Computed values

At the r2SCAN+rVV10 level, a hexagonal CoRu2(11-20) slab in P-6m2, No. 187 (4.0 Å film) (remark: doubtful: it includes the strain energy of another functional's geometry) shows a surface energy σ of 3.2 J m-2.

According to r2SCAN meta-GGA, a hexagonal CaNiSi2(11-20) slab in P6_3/mmc, No. 194 (3.8 Å film) has a surface energy σ of 1.3 J m-2.

At the PET-OMAD-S (machine-learned potential) level, a tetragonal CuGa4Y5(110) slab in P4/mmm, No. 123 (9.8 Å film) shows a surface energy σ of 1.0 J m-2.

At the r2SCAN meta-GGA level, a tetragonal NTiV2(100) slab in P4/nmm, No. 129 (4.5 Å film) shows a surface energy σ of 2.8 J m-2.

At the WC level, a rhombohedral InSbTe2(11-20) slab in R3m, No. 160 (10.7 Å film) (remark: doubtful: it includes the strain energy of another functional's geometry) shows a surface energy σ of 0.4 J m-2.

According to PET-OMat-S (machine-learned potential), the (10-10) surface of La3RhAl3Ge2 in P-62m (6.2 Å film) has a surface energy σ of 0.9 J m-2.

At the MACE-MPA-0 (machine-learned potential) level, a monoclinic PbTe4Y2(001) slab in C2/m, No. 12 (13.6 Å film) shows a surface energy σ of 0.6 J m-2.

At the PET-OMat-S (machine-learned potential) level, a cubic AuMgPdZn(110) slab in F-43m, No. 216 (8.8 Å film) shows a surface energy σ of 0.9 J m-2.

According to r2SCAN meta-GGA, the (010) surface of PdGaF6 in P-1 (7.5 Å film) has a surface energy σ of 0.5 J m-2.

According to PET-MAD-S 1.6+D3(BJ) (machine-learned potential), a cubic Br6Fr2KY(110) slab in Fm-3m, No. 225 (16.5 Å film) has a surface energy σ of 0.2 J m-2.

According to r2SCAN meta-GGA, the (11-20) surface of Au2SnBi in P-6m2 (8.9 Å film) has a surface energy σ of 0.6 J m-2.

At the HSE06 hybrid DFT level, a hexagonal Ba2Pt3Zn6(10-10) slab in P-62m, No. 189 (6.8 Å film) (remark: doubtful: it includes the strain energy of another functional's geometry) shows a surface energy σ of 0.6 J m-2.

According to DFT (PBEsol), a scheelite O4RbRe(001) slab (13.0 Å film) has a surface energy σ of 0.1 J m-2.

According to r2SCAN meta-GGA, a tetragonal Al3LaSc2(110) slab in P4/mmm, No. 123 (7.3 Å film) has a surface energy σ of 1.2 J m-2.

According to r2SCAN+D3(BJ), a rhombohedral K4Sb2Zn(10-10) slab in R-3m, No. 166 (8.6 Å film) has a surface energy σ of 0.4 J m-2.

At the r2SCAN+SOC level, a tetragonal CuPdSc2(110) slab in P4/mmm, No. 123 (9.2 Å film) shows a surface energy σ of 1.3 J m-2.

At the DFT (PBEsol) level, an orthorhombic BiCa2CdSb(100) slab in Cmc2_1, No. 36 (7.0 Å film) shows a surface energy σ of 0.8 J m-2.

According to HISS, the (11-20) surface of TlCdSbBr6 in P312 (3.6 Å film) (remark: doubtful: it includes the strain energy of another functional's geometry) has a surface energy σ of 0.1 J m-2.

At the HSEsol level, a tetragonal AgAu4Ni(110) slab in P4/mmm, No. 123 (8.1 Å film) (remark: doubtful: it includes the strain energy of another functional's geometry) shows a surface energy σ of 1.3 J m-2.

At the HSE06 hybrid DFT level, the (001) facet of Li2O4W(IV) (12.5 Å film) shows a surface energy σ of 0.4 J m-2.

At the MACE-MPA-0 (machine-learned potential) level, an orthorhombic Al5GaNi6(010) slab in Cmmm, No. 65 (6.1 Å film) shows a surface energy σ of 1.5 J m-2.

At the DFT (PBEsol) level, a hexagonal ClHNiO(11-20) slab in P6_3mc, No. 186 (5.0 Å film) shows a surface energy σ of 0.5 J m-2.

At the HSE06 hybrid DFT level, a tetragonal Ir2Ti2Y(100) slab in I4/mmm, No. 139 (4.2 Å film) (remark: doubtful: it includes the strain energy of another functional's geometry) shows a surface energy σ of 1.8 J m-2.

At the PET-OMat-S (machine-learned potential) level, a tetragonal Pb3Se3SnTe(110) slab in P4mm, No. 99 (9.4 Å film) shows a surface energy σ of 0.2 J m-2.